crystal; space group; system; theory; remark; result
reaction TiF4* + SiH3* → TiF3* + SiH3F* on Si-terminated C49-TiSi2(021) (axes a < c < b); -; -; harmonic transition-state theory on RPBE//rev-vdW-DF2; "the surface itself rearranges; only an estimate, as no saddle converged; further bonds break past the saddle"; log₁₀(k_−1/s⁻¹), reverse step, per site with θ = 1 for each reacting adsorbate, T = 300 °C 9.9
amorphous multicomponent oxide with In, Ga and Zn cations in a mole ratio of 5:1:6; -; O atom (of those within 4 Å) whose 1s level changes most at an O vacancy holding one H (charge +1); HSE06 on r2SCAN geometries; "such values missed their lab check; a learned potential made the glass; some sites include a lasting rearrangement of the glass"; "absolute value of C_Q(¹⁷O), averaged over 12 sites 3.15 MHz; ¹⁷O C_Q magnitude (min of 12 sites) 1.54 MHz; highest absolute value of C_Q(¹⁷O) across 12 sites 5.54 MHz; 1σ spread in the magnitude of C_Q(¹⁷O) across 12 sites 1.24 MHz"
Fe(CO)3 + PH3 dissociation channel of the isolated Fe(CO)3(PH3) molecule; -; -; r2SCAN-D4//ωB97X-D3(BJ); "not checked against measurements; a ground state's spin is unsure"; bond dissociation energy D_0 1.32 eV
Zr at the Cu(111)/Ru(0001) coincidence interface; -; most stable site, one solute atom per 0.72 nm², matched at 13:12 surface cells, rotated by 16.1°, Ru strained by -2.7% and -2.7%; r²SCAN; an idealized interface, with no sites tried inside the Ru; "closest Zr-Ru separation at the solute atom 2.40 Å; closest Zr-Cu separation at the solute atom 2.65 Å; atoms-in-molecules (AIM) charge of the Zr solute atom 1.53 e; volume of the Voronoi polyhedron around the Zr solute 14.2 Å³"
amorphous Ga-Zn oxide (Ga:Zn = 5:1); -; "O atom (bonded to 3 Ga; 2.08 Å from the defect) at interstitial H (charge -1; as a hydroxyl; nearest metals Ga at 2.6 Å, Zn at 2.7 Å, Ga at 3.1 Å, Ga at 3.2 Å and Ga at 3.3 Å)"; HSE06 on r2SCAN geometries; "such values missed their lab check; a learned potential made the glass; metals trap two of the electrons, and in HSE06 such forms are almost never as stable as charge +1; includes a lasting rearrangement of the glass"; ¹⁷O quadrupole coupling C_Q (eQV_zz/h) 3.00 MHz
gas-phase dissociative electron attachment e⁻ + Sc(vinyl)Cl2 → ScCl2⁻ + C2H3; -; -; B2GP-PLYP-D3(BJ)//ωB97X-D3(BJ); not checked against measurements; E_th (thermochemical, 0 K) 2.07 eV
amorphous InGaZnO4; -; "Ga atom (bonded to 4 O; 3.01 Å from the defect) at an O vacancy (charge +2; the missing O was bonded to 2 In and 1 Ga; nearest metals In at 2.3 Å, In at 2.5 Å, Ga at 3.0 Å, In at 3.2 Å and Ga at 3.4 Å)"; LAK on r2SCAN geometries; "such values missed their lab check; a learned potential made the glass"; ⁷¹Ga C_Q 27.6 MHz
Cu(111) with adsorbed CHC(O)CFO; -; -; RPBE//rev-vdW-DF2; the same calculation in rev-vdW-DF2 missed its lab check; E_f (vs. CH4(g), H2O(g), HF(g), H2(g)) 6.96 eV
dipolar dissociation (DD) channel e⁻ + OsH2 → H⁻ + [OsH]⁺ + e⁻ (gas phase); -; -; PBE0-D3(BJ)//ωB97X-D3(BJ); not checked against measurements; E_th (thermochemical, 0 K) 10.38 eV
gas-phase dissociative electron attachment e⁻ + Ru(MeCp)H → Ru(MeCp) + H⁻; -; -; PBE0-D3(BJ)//ωB97X-D3(BJ); not checked against measurements; E_th (thermochemical, 0 K) 2.53 eV
reaction Mo(CH3C(CH2)(CH3)N)((CH3)3CN)* → Mo((CH3)3CN)* + CH3C(CH2)(CH3)N* on Si-terminated tetragonal MoSi2(112); -; -; optB88-vdW//rev-vdW-DF2; "this method puts whole depositions too far uphill; the surface itself rearranges"; Δ_rE for separately adsorbed species -0.01 eV
freestanding (101)-oriented rutile TiO2 (P42/mnm) film 6 cation layers thick; -; 2×1 cell, with 2 HCl taken up on each face per 50 Å² cell; r2SCAN on r2SCAN+rVV10 geometries; "not checked against measurements; these methods wrongly put other TiO2 phases below rutile"; ΔE vs. bulk rutile (P42/mnm) + free HCl at 0 K 62.9 meV per cation
wurtzite Al0.83Sc0.17N with Gd on 16.7% of the cation sites; -; stress-free, one quasi-random Al32Sc8Gd8N48 cell; r2SCAN+rVV10; -; "cell volume divided by the number of cation sites 24.26 Å³; c/a ratio 1.545; mean dimensionless internal parameter, u 0.3924"
Ru thermal ALD on Ru(0001) with Ru(cymene)(chd) as precursor and H2O as co-reactant; -; doses: 10 Pa for 2 s then 100 Pa for 10 s, with 5 s purges, chd: 1,3-cyclohexadiene, cymene: p-cymene; a mean-field microkinetic model on r2SCAN+rVV10//rev-vdW-DF2 (worse than guessing on published processes); "this model missed its lab check; the model has no sink for the precursor's carbon, so any that stays limits growth; no growth of Ru, with solid C favoured; that may be false, as this functional puts deposition too far uphill"; "net per-cycle Ru growth at 100 °C 0.00 atoms/nm²; net per-cycle Ru growth at 200 °C 0.00 atoms/nm²; net per-cycle Ru growth at 300 °C 0.00 atoms/nm²"
Ta; Im-3m, cubic; in uniaxial strain normal to (100), lateral lattice held; RPBE; "the structure may change to another form before the highest stress; past the first instability in r2SCAN"; "true tensile stress at 51% strain 32.3 GPa; true tensile stress at 54% strain 32.2 GPa; true tensile stress at 57% strain 32.1 GPa; true tensile stress at 60% strain 31.9 GPa; true tensile stress at 63% strain 31.8 GPa; true tensile stress at 66% strain 31.7 GPa"
the reaction CHC(O)O* → CO2* + CH* on Rh(111); -; -; optB88-vdW//rev-vdW-DF2; not checked against measurements; Δ_rE for separately adsorbed species -0.70 eV